Simulation summary

We ran r²SCAN with HSE06 band edges on the interface between Zr3Ru and a-HfO2 (remark: a learned potential made the glass; doubtful) and found that its φ_Bp is 4.419 eV. When monolayer GeS on TiN(100) is calculated with r²SCAN+rVV10 with HSE06 band edges (remark: this method failed a lab check: a barrier's change between two contacts, against spectra), the φ_Bn is 0.323 eV and the φ_Bp is 2.076 eV.